Relaxed structures from a DFT study of interstitial Ni at the C core of the Frank partial of vacancy type in SiC (P63mc)

They can include metastable forms and reference structures, such as a clean host or a free molecule. Learned potentials proposed many of the starting structures, and made any amorphous part.

The defect in the dipole's cell (C360NiSi360), relaxed in r2SCAN:
721
Lattice="15.9459 -19.0004 0.0069 16.0182 19.0004 0.1043 0 0 12.3107" pbc="T T T"
Si 19.473 -8.427 0.047
C 14.202 -6.495 0.05
C 19.483 -6.541 0.071
Si 15.986 -5.93 0.067
Si 21.238 -5.861 0.074
C 16.036 -4.06 0.101
C 21.255 -3.996 0.094
Si 17.799 -3.436 0.108
Si 12.578 -3.347 0.083
C 17.878 -1.564 0.147
C 12.737 -1.52 0.144
Si 21.36 -0.914 0.15
C 8.994 2.9 0.109
Si 10.733 3.759 0.149
Si 21.246 3.987 0.147
C 10.69 5.616 0.114
Si 7.11 5.769 0.059
C 21.274 5.847 0.108
C 16.009 5.929 0.123
Si 12.458 6.379 0.118
Si 17.769 6.569 0.116
C 7.124 7.672 0.061
C 12.469 8.257 0.097
C 17.768 8.461 0.092
Si 10.66 8.687 0.085
Si 15.991 9.078 0.092
C 10.665 10.568 0.065
Si 11.028 -0.88 0.195
Si 16.137 -0.937 0.155
C 16.125 0.928 0.189
Si 14.388 1.547 0.203
Si 19.538 1.55 0.22
C 14.292 3.408 0.16
C 19.491 3.42 0.155
Si 16.03 4.054 0.151
C 11.035 0.916 0.293
C 21.275 0.915 0.302
Si 9.209 1.068 0.407
Si 6.217 0.415 1.16
C 4.437 -0.34 1.328
C 25.257 0.46 1.346
C 8.062 -3.37 1.439
Si 4.462 -2.294 1.422
Si 0.776 0.328 1.424
C 6.283 2.412 1.438
C 16.773 -16.749 1.467
C 18.611 -14.189 1.516
C 13.231 -14.041 1.5
Si 15.029 -13.489 1.512
Si 20.397 -13.493 1.541
C 15.043 -11.572 1.542
C 9.731 -11.108 1.521
Si 13.288 -10.83 1.537
C 7.948 -8.403 1.508
Si 11.522 -8.168 1.543
C 6.182 -5.681 1.486
Si 8.003 -5.268 1.488
C 2.632 -2.898 1.452
Si 24.229 -1.104 1.539
C 30.885 -0.306 1.537
Si 27.182 0.53 1.479
Si 2.653 2.889 1.464
C 20.397 -11.569 1.571
Si 18.604 -10.987 1.559
C 18.598 -9.089 1.58
C 13.272 -8.941 1.556
C 23.925 -8.738 1.6
Si 16.83 -8.455 1.576
Si 22.119 -8.297 1.594
C 16.847 -6.566 1.603
C 22.119 -6.431 1.609
C 11.53 -6.292 1.561
Si 18.612 -5.934 1.613
Si 13.346 -5.841 1.592
Si 23.867 -5.707 1.6
C 18.65 -4.062 1.641
C 13.405 -3.991 1.635
C 23.846 -3.888 1.597
Si 15.188 -3.42 1.647
Si 20.399 -3.402 1.641
Si 9.986 -3.177 1.592
Si 25.499 -2.975 1.592
C 29.11 -2.933 1.567
C 27.362 2.518 1.563
Si 29.183 3.024 1.575
Si 8.035 3.34 1.628
Si 23.875 3.796 1.578
C 8.022 5.245 1.614
C 23.931 5.641 1.59
Si 25.752 5.995 1.603
Si 9.775 6.111 1.644
Si 20.413 6.503 1.644
C 9.796 7.993 1.627
Si 7.981 8.386 1.604
C 15.124 8.423 1.635
C 20.417 8.386 1.624
Si 23.994 8.709 1.612
Si 13.33 8.944 1.631
Si 18.654 9.072 1.627
C 13.321 10.844 1.608
C 18.641 10.971 1.608
Si 11.512 11.302 1.602
Si 22.208 11.402 1.607
Si 16.858 11.632 1.606
C 11.498 13.217 1.589
C 16.843 13.556 1.585
Si 13.218 14.089 1.582
Si 18.639 14.174 1.58
Si 14.97 16.755 1.556
C 15.283 -1.556 1.693
C 20.493 -1.543 1.682
C 10.241 -1.426 1.706
Si 13.55 -0.926 1.713
Si 18.733 -0.937 1.691
C 18.696 0.927 1.749
Si 16.958 1.56 1.728
C 11.675 3.327 1.704
C 16.894 3.437 1.693
C 22.09 3.357 1.69
Si 13.408 3.99 1.694
Si 18.639 4.053 1.69
C 13.371 5.843 1.662
C 18.639 5.929 1.658
Si 15.125 6.536 1.658
C 13.565 0.921 1.75
Si 11.825 1.508 1.799
Ni 8.333 -1.406 1.944
Si 22.166 1.512 1.88
C 8.442 0.44 2.092
C 7.116 -0.051 2.619
Si 24.476 1.273 2.831
Si 3.542 0.319 2.919
C 14.036 -16.693 3.004
Si 15.867 -16.096 3.013
C 15.91 -14.172 3.046
Si 12.38 -13.304 3.044
C 8.846 -5.989 3.046
Si 5.298 -4.995 3.019
C 5.322 -3.041 2.989
Si 7.162 -2.802 3.029
C 1.703 -0.32 2.955
C 28.056 -0.271 3.04
C 3.572 2.252 2.998
Si 5.381 2.957 3.02
Si 17.709 -13.55 3.06
C 17.716 -11.631 3.092
C 12.385 -11.392 3.072
Si 15.942 -10.969 3.086
Si 21.261 -10.871 3.12
Si 10.639 -10.584 3.064
C 15.938 -9.075 3.109
C 21.252 -8.985 3.128
C 10.607 -8.696 3.078
Si 14.182 -8.373 3.103
Si 19.473 -8.428 3.125
Si 24.8 -8.035 3.14
Si 8.853 -7.881 3.051
C 14.202 -6.495 3.13
C 19.483 -6.541 3.148
C 24.802 -6.165 3.138
Si 15.986 -5.931 3.146
Si 10.683 -5.632 3.123
Si 26.523 -5.266 3.135
Si 22.993 -3.314 3.135
C 26.494 -3.337 3.128
Si 28.158 -2.333 3.101
C 23.156 -1.418 3.11
Si 29.954 0.355 3.073
C 24.695 3.09 3.095
Si 26.541 3.32 3.112
C 5.37 4.906 3.078
C 26.599 5.241 3.137
Si 7.111 5.768 3.143
Si 23.072 6.322 3.141
C 7.124 7.672 3.141
C 10.665 10.568 3.143
C 21.303 10.837 3.147
C 15.976 10.981 3.149
Si 14.176 11.553 3.144
Si 19.533 11.572 3.145
C 14.149 13.495 3.124
C 19.518 13.49 3.125
Si 15.929 14.188 3.12
C 15.903 16.118 3.098
Si 17.725 16.754 3.089
Si 21.238 -5.861 3.151
C 16.036 -4.061 3.181
C 21.255 -3.996 3.171
C 10.744 -3.793 3.19
Si 17.798 -3.437 3.186
Si 12.568 -3.349 3.192
C 17.877 -1.564 3.225
Si 16.135 -0.938 3.235
Si 21.36 -0.914 3.227
C 9.004 2.951 3.225
C 14.293 3.407 3.236
C 19.491 3.42 3.233
Si 10.738 3.777 3.233
Si 21.246 3.986 3.224
Si 16.03 4.054 3.228
C 10.693 5.628 3.193
C 21.274 5.847 3.185
C 16.009 5.929 3.201
Si 12.46 6.383 3.196
Si 17.769 6.568 3.194
C 23.076 8.195 3.15
C 12.47 8.26 3.174
C 17.768 8.461 3.171
Si 10.66 8.688 3.164
Si 21.32 8.946 3.159
Si 15.992 9.077 3.17
C 12.703 -1.521 3.268
Si 10.974 -0.891 3.274
C 16.126 0.928 3.267
Si 14.388 1.545 3.278
Si 19.538 1.55 3.298
C 11.036 0.902 3.353
C 21.275 0.915 3.38
Si 9.241 1.123 3.527
Si 6.305 0.31 4.313
C 4.471 -0.344 4.428
C 25.257 0.46 4.423
C 16.774 -16.75 4.547
C 2.626 -2.901 4.528
Si 4.45 -2.3 4.515
Si 0.778 0.327 4.504
Si 2.654 2.887 4.546
C 18.612 -14.191 4.596
C 13.231 -14.041 4.578
Si 15.029 -13.49 4.589
Si 20.398 -13.497 4.626
C 15.042 -11.573 4.62
C 9.73 -11.11 4.6
Si 18.605 -10.988 4.638
Si 13.288 -10.832 4.615
C 13.273 -8.943 4.636
C 7.946 -8.405 4.591
Si 11.523 -8.173 4.628
C 6.163 -5.702 4.567
Si 7.983 -5.301 4.585
C 8.01 -3.42 4.573
C 29.11 -2.933 4.645
Si 24.229 -1.104 4.616
C 30.886 -0.306 4.616
Si 27.182 0.53 4.557
C 6.326 2.335 4.562
C 27.362 2.518 4.64
Si 14.97 16.755 4.634
C 20.398 -11.572 4.652
C 18.599 -9.09 4.658
C 23.925 -8.738 4.678
Si 16.831 -8.455 4.654
Si 22.119 -8.297 4.672
C 16.848 -6.567 4.681
C 22.12 -6.431 4.687
C 11.537 -6.301 4.656
Si 18.613 -5.934 4.69
Si 13.351 -5.844 4.675
Si 23.868 -5.707 4.678
C 18.65 -4.062 4.718
C 13.413 -3.996 4.722
C 23.846 -3.888 4.675
Si 15.192 -3.422 4.728
Si 20.399 -3.402 4.718
Si 9.828 -3.042 4.692
Si 25.499 -2.975 4.67
Si 29.183 3.024 4.653
Si 8.029 3.35 4.721
Si 23.874 3.795 4.655
C 8.016 5.252 4.704
C 23.93 5.641 4.668
C 13.371 5.841 4.739
C 18.639 5.929 4.736
Si 25.752 5.994 4.681
Si 9.774 6.11 4.725
Si 15.125 6.535 4.736
Si 20.413 6.504 4.723
C 9.796 7.992 4.707
Si 7.98 8.385 4.684
C 15.124 8.423 4.713
C 20.417 8.386 4.703
Si 23.993 8.708 4.693
Si 13.33 8.944 4.709
Si 18.654 9.072 4.707
C 13.321 10.844 4.687
C 18.641 10.97 4.69
Si 11.512 11.301 4.68
Si 22.199 11.392 4.689
Si 16.858 11.632 4.685
C 11.498 13.216 4.667
C 16.841 13.555 4.664
Si 13.218 14.089 4.66
Si 18.637 14.171 4.661
C 15.285 -1.557 4.774
C 20.493 -1.543 4.76
Si 13.556 -0.923 4.796
Si 18.734 -0.937 4.769
C 13.569 0.921 4.827
C 18.696 0.927 4.826
Si 16.958 1.56 4.805
C 11.681 3.317 4.777
C 16.894 3.437 4.771
C 22.09 3.357 4.768
Si 13.41 3.988 4.771
Si 18.639 4.053 4.767
C 9.942 -1.2 4.859
Si 11.83 1.498 4.87
Si 22.166 1.512 4.957
C 8.77 -0.077 5.111
C 7.278 -0.558 5.645
Si 24.476 1.272 5.909
Si 7.179 -2.516 6.006
C 1.707 -0.322 6.034
Si 3.55 0.313 5.997
C 14.035 -16.693 6.082
Si 15.867 -16.096 6.091
C 15.909 -14.172 6.124
Si 17.707 -13.55 6.138
Si 12.379 -13.304 6.122
C 12.383 -11.392 6.15
Si 10.637 -10.585 6.143
Si 8.854 -7.877 6.134
C 8.847 -5.986 6.128
Si 5.314 -4.956 6.096
C 5.345 -3.005 6.058
C 28.056 -0.271 6.118
C 3.576 2.247 6.077
Si 5.391 2.938 6.104
C 17.715 -11.632 6.169
Si 15.942 -10.97 6.164
Si 21.261 -10.871 6.199
C 15.939 -9.076 6.187
C 21.253 -8.985 6.206
C 10.604 -8.699 6.158
Si 14.183 -8.373 6.181
Si 19.474 -8.428 6.203
Si 24.8 -8.035 6.218
C 14.206 -6.496 6.21
C 19.484 -6.542 6.225
C 24.802 -6.165 6.216
Si 15.989 -5.931 6.224
Si 21.238 -5.861 6.228
Si 10.673 -5.59 6.184
Si 26.523 -5.266 6.212
C 21.256 -3.996 6.248
C 10.717 -3.724 6.229
Si 22.994 -3.314 6.213
C 26.494 -3.336 6.206
Si 28.158 -2.333 6.179
C 23.157 -1.419 6.187
Si 29.954 0.355 6.151
C 24.695 3.09 6.173
Si 26.54 3.32 6.19
C 5.372 4.895 6.16
C 26.599 5.241 6.215
Si 7.108 5.768 6.227
Si 23.072 6.322 6.22
C 7.122 7.671 6.223
C 23.075 8.195 6.23
C 17.768 8.461 6.25
Si 10.66 8.686 6.242
Si 21.32 8.947 6.24
Si 15.991 9.077 6.248
C 10.665 10.567 6.221
C 21.303 10.837 6.231
C 15.975 10.981 6.227
Si 14.175 11.553 6.222
Si 19.538 11.582 6.224
C 14.149 13.495 6.202
C 19.529 13.504 6.203
Si 15.929 14.188 6.199
C 15.901 16.117 6.177
Si 17.723 16.753 6.168
C 16.04 -4.062 6.26
Si 17.801 -3.437 6.264
Si 12.557 -3.344 6.259
C 17.878 -1.564 6.303
C 12.692 -1.517 6.335
Si 16.137 -0.937 6.312
Si 21.361 -0.914 6.304
C 16.126 0.929 6.344
C 8.985 2.867 6.274
C 14.294 3.409 6.315
C 19.491 3.42 6.311
Si 10.733 3.745 6.304
Si 21.246 3.987 6.302
Si 16.031 4.055 6.306
C 10.687 5.606 6.268
C 21.273 5.847 6.264
C 16.009 5.929 6.278
Si 12.456 6.375 6.273
Si 17.769 6.569 6.272
C 12.468 8.255 6.252
Si 10.978 -0.877 6.371
C 11.043 0.914 6.436
Si 14.389 1.548 6.356
Si 19.539 1.55 6.375
C 21.276 0.915 6.457
Si 9.222 1.018 6.547
Si 6.347 0.239 7.371
C 4.484 -0.352 7.499
C 25.256 0.46 7.501
C 16.774 -16.75 7.623
C 6.17 -5.679 7.641
Si 7.977 -5.232 7.636
C 8.003 -3.321 7.584
C 2.627 -2.9 7.605
Si 4.455 -2.302 7.584
Si 0.78 0.326 7.581
Si 27.182 0.53 7.634
C 6.34 2.3 7.628
Si 2.655 2.885 7.622
C 18.61 -14.192 7.673
C 13.229 -14.041 7.656
Si 15.027 -13.488 7.667
Si 20.397 -13.501 7.701
C 15.04 -11.571 7.697
C 20.397 -11.574 7.728
C 9.728 -11.111 7.677
Si 18.605 -10.988 7.715
Si 13.285 -10.829 7.692
C 18.6 -9.091 7.735
C 13.269 -8.938 7.712
Si 16.833 -8.456 7.732
C 7.945 -8.401 7.669
Si 22.12 -8.297 7.75
Si 11.519 -8.16 7.699
C 11.529 -6.278 7.719
Si 13.348 -5.839 7.749
Si 25.499 -2.975 7.747
C 29.11 -2.933 7.723
Si 24.229 -1.104 7.694
C 30.886 -0.306 7.693
C 27.361 2.518 7.718
Si 29.182 3.024 7.73
Si 23.874 3.795 7.733
C 23.93 5.64 7.746
C 11.498 13.216 7.745
C 16.843 13.556 7.742
Si 13.218 14.089 7.738
Si 18.64 14.174 7.737
Si 14.97 16.756 7.712
C 23.927 -8.739 7.756
C 16.851 -6.568 7.758
C 22.12 -6.431 7.764
Si 18.615 -5.934 7.768
Si 23.868 -5.707 7.755
C 18.654 -4.062 7.795
C 13.406 -3.99 7.791
C 23.846 -3.887 7.752
Si 15.19 -3.42 7.802
Si 20.401 -3.402 7.795
Si 9.825 -3.015 7.769
C 15.281 -1.555 7.847
C 20.496 -1.543 7.836
Si 18.738 -0.937 7.845
Si 8.035 3.314 7.787
C 16.895 3.438 7.849
C 22.089 3.357 7.845
Si 13.409 3.989 7.848
Si 18.64 4.054 7.845
C 8.024 5.226 7.772
C 13.37 5.841 7.816
C 18.639 5.93 7.814
Si 25.751 5.994 7.759
Si 9.775 6.1 7.8
Si 15.124 6.535 7.813
Si 20.413 6.504 7.801
C 9.796 7.985 7.782
Si 7.981 8.384 7.761
C 15.123 8.422 7.791
C 20.416 8.386 7.782
Si 23.993 8.711 7.771
Si 13.329 8.942 7.787
Si 18.655 9.075 7.784
C 13.321 10.842 7.764
C 18.642 10.975 7.767
Si 11.512 11.301 7.758
Si 22.205 11.408 7.765
Si 16.859 11.633 7.762
C 9.952 -1.181 7.946
Si 13.551 -0.918 7.87
C 13.568 0.925 7.904
C 18.697 0.928 7.904
Si 16.959 1.562 7.883
C 11.678 3.32 7.855
Si 11.828 1.505 7.953
Si 22.166 1.512 8.036
C 8.765 -0.067 8.199
C 7.28 -0.554 8.756
Si 24.476 1.272 8.987
C 5.349 -3 9.135
Si 7.186 -2.506 9.073
C 1.711 -0.321 9.109
Si 3.557 0.314 9.069
C 14.034 -16.693 9.159
Si 15.864 -16.095 9.166
C 15.907 -14.171 9.2
Si 17.705 -13.549 9.213
Si 12.379 -13.303 9.199
C 17.714 -11.631 9.245
C 12.382 -11.39 9.227
Si 15.941 -10.969 9.241
Si 10.635 -10.581 9.217
C 10.6 -8.692 9.228
Si 8.85 -7.859 9.204
C 8.838 -5.956 9.19
Si 5.317 -4.947 9.172
C 28.054 -0.271 9.195
Si 29.952 0.355 9.227
C 3.577 2.246 9.151
Si 5.395 2.925 9.174
C 5.374 4.889 9.229
Si 17.726 16.754 9.244
Si 21.262 -10.87 9.272
C 15.939 -9.075 9.263
C 21.254 -8.985 9.282
Si 14.184 -8.372 9.256
Si 19.474 -8.428 9.28
Si 24.801 -8.035 9.295
C 14.207 -6.496 9.281
C 19.484 -6.541 9.304
C 24.802 -6.165 9.293
Si 15.99 -5.931 9.299
Si 21.239 -5.861 9.307
Si 10.67 -5.581 9.254
Si 26.523 -5.266 9.29
C 16.042 -4.062 9.331
C 21.256 -3.996 9.327
C 10.717 -3.715 9.3
Si 17.802 -3.436 9.339
Si 12.558 -3.339 9.332
Si 22.993 -3.314 9.291
C 26.494 -3.336 9.284
Si 28.157 -2.333 9.256
C 23.157 -1.418 9.265
C 24.695 3.09 9.25
Si 26.54 3.32 9.268
C 26.599 5.241 9.293
C 10.687 5.607 9.347
Si 7.112 5.76 9.295
C 21.274 5.847 9.341
Si 23.072 6.323 9.297
Si 17.769 6.57 9.349
C 7.124 7.666 9.295
C 23.074 8.196 9.307
C 12.468 8.255 9.329
C 17.768 8.463 9.327
Si 10.66 8.685 9.318
Si 21.321 8.952 9.316
Si 15.991 9.078 9.326
C 10.665 10.566 9.298
C 21.305 10.844 9.306
C 15.976 10.982 9.305
Si 14.176 11.553 9.299
Si 19.54 11.585 9.302
C 14.149 13.495 9.28
C 19.532 13.507 9.281
Si 15.93 14.189 9.277
C 15.903 16.118 9.254
C 17.883 -1.564 9.376
C 12.695 -1.513 9.409
Si 16.144 -0.935 9.383
Si 21.36 -0.914 9.382
C 16.127 0.93 9.421
Si 14.389 1.551 9.434
C 8.986 2.869 9.351
C 14.293 3.41 9.391
C 19.491 3.42 9.389
Si 10.733 3.746 9.383
Si 21.246 3.987 9.38
Si 16.031 4.056 9.384
C 16.01 5.93 9.356
Si 12.456 6.375 9.351
Si 10.981 -0.868 9.458
C 11.045 0.921 9.52
C 21.275 0.915 9.536
Si 19.538 1.55 9.453
Si 9.225 1.027 9.633
Si 6.341 0.251 10.443
C 4.481 -0.348 10.577
C 25.256 0.46 10.579
C 16.771 -16.749 10.697
C 18.609 -14.188 10.746
C 13.23 -14.041 10.733
Si 15.028 -13.489 10.744
C 7.946 -8.396 10.741
C 6.171 -5.675 10.72
Si 7.977 -5.227 10.714
C 8.006 -3.314 10.665
C 2.631 -2.898 10.684
Si 4.459 -2.298 10.66
Si 0.773 0.328 10.653
Si 27.182 0.53 10.712
C 6.336 2.315 10.706
Si 2.649 2.889 10.693
Si 20.393 -13.488 10.766
C 15.042 -11.572 10.774
C 20.395 -11.566 10.798
C 9.73 -11.107 10.754
Si 18.603 -10.985 10.79
Si 13.287 -10.83 10.769
C 18.598 -9.088 10.812
C 13.272 -8.942 10.787
C 23.926 -8.739 10.832
Si 16.831 -8.454 10.809
Si 22.12 -8.298 10.827
Si 11.522 -8.169 10.768
C 16.848 -6.566 10.836
C 22.12 -6.431 10.842
C 11.537 -6.298 10.777
Si 18.613 -5.933 10.846
Si 13.352 -5.843 10.819
Si 23.868 -5.707 10.833
C 23.846 -3.887 10.83
Si 9.831 -3.018 10.844
Si 25.499 -2.975 10.825
C 29.109 -2.933 10.8
Si 24.229 -1.104 10.772
C 30.883 -0.306 10.768
C 27.362 2.518 10.796
Si 29.183 3.024 10.807
Si 23.875 3.796 10.811
C 8.022 5.236 10.845
C 23.931 5.641 10.823
Si 25.752 5.996 10.836
Si 7.981 8.384 10.836
Si 23.994 8.714 10.845
C 13.321 10.843 10.841
C 18.644 10.976 10.844
Si 11.512 11.301 10.835
Si 22.206 11.411 10.842
Si 16.86 11.634 10.84
C 11.498 13.216 10.822
C 16.845 13.557 10.819
Si 13.218 14.089 10.815
Si 18.643 14.175 10.815
Si 14.97 16.756 10.789
C 18.651 -4.061 10.873
C 13.418 -3.995 10.856
Si 15.196 -3.42 10.873
Si 20.399 -3.402 10.874
C 15.299 -1.556 10.915
C 20.494 -1.543 10.915
Si 13.575 -0.917 10.934
Si 18.734 -0.937 10.923
Si 8.037 3.328 10.862
C 11.679 3.324 10.935
C 16.894 3.437 10.927
C 22.09 3.357 10.923
Si 13.41 3.99 10.926
Si 18.639 4.053 10.923
C 13.371 5.842 10.894
C 18.639 5.93 10.892
Si 9.775 6.104 10.876
Si 15.124 6.536 10.891
Si 20.413 6.505 10.878
C 9.796 7.988 10.859
C 15.123 8.423 10.868
C 20.417 8.388 10.858
Si 13.329 8.943 10.864
Si 18.655 9.076 10.861
C 9.953 -1.18 11.023
C 13.569 0.927 10.981
C 18.696 0.927 10.982
Si 11.826 1.508 11.039
Si 16.958 1.561 10.961
Si 22.166 1.512 11.113
C 8.76 -0.055 11.293
C 7.269 -0.533 11.832
Si 3.529 0.318 12.135
Si 24.476 1.273 12.065
C 14.035 -16.693 12.237
Si 15.866 -16.096 12.244
C 5.355 -2.999 12.218
Si 7.182 -2.495 12.153
C 1.695 -0.32 12.18
C 3.567 2.256 12.221
Si 5.369 2.983 12.231
C 15.909 -14.171 12.278
Si 17.708 -13.548 12.291
Si 12.38 -13.303 12.277
C 17.716 -11.63 12.323
C 12.384 -11.391 12.304
Si 15.942 -10.969 12.319
Si 21.261 -10.871 12.35
Si 10.638 -10.581 12.295
C 15.938 -9.074 12.341
C 10.605 -8.692 12.305
Si 14.182 -8.372 12.334
Si 8.851 -7.869 12.279
C 8.845 -5.972 12.263
Si 10.687 -5.627 12.309
Si 5.322 -4.948 12.251
C 10.756 -3.791 12.324
Si 28.158 -2.333 12.334
C 23.156 -1.418 12.343
C 28.055 -0.271 12.273
Si 29.954 0.356 12.305
C 24.695 3.09 12.328
Si 26.541 3.321 12.345
C 5.363 4.923 12.292
C 15.903 16.118 12.332
Si 17.725 16.754 12.321
C 21.252 -8.985 12.36
Si 24.8 -8.035 12.373
C 24.802 -6.165 12.371
Si 26.523 -5.266 12.368
Si 22.993 -3.314 12.369
C 26.494 -3.337 12.361
C 26.599 5.242 12.37
Si 23.072 6.323 12.374
C 23.076 8.197 12.382
Si 21.321 8.95 12.392
C 21.306 10.842 12.382
C 15.975 10.982 12.382
Si 14.176 11.554 12.376
Si 19.541 11.584 12.379
C 14.149 13.495 12.357
C 19.536 13.507 12.36
Si 15.929 14.189 12.353
